Calculated properties

When an O atom (bonded to 1 In, 1 Ga and 2 Zn; 2.50 Å from the defect) at an O vacancy holding one H (charge +1; as H on metal; the missing O was bonded to 2 Ga and 1 Zn; nearest metals Ga at 1.7 Å, Zn at 1.8 Å, Ga at 2.1 Å, Zn at 3.6 Å and In at 3.6 Å) in InGaZnO4 (amorphous, quench rate = 3 K/ps) is calculated with HSE06 on r2SCAN geometries (remark: such values missed their lab check; a learned potential made the glass; includes a lasting rearrangement of the glass), the ¹⁷O quadrupole coupling constant (C_Q) is -3.70 MHz.
When an O atom (bonded to 4 In at 2.13 to 2.22 Å) in a-In–Ga–Zn–O with cation ratio In:Ga:Zn = 2:1:1 (no defects, quench #4) is calculated with LAK on r2SCAN geometries (remark: such values missed their lab check; a learned potential made the glass), the ¹⁷O quadrupole coupling constant (C_Q) is 1.36 MHz.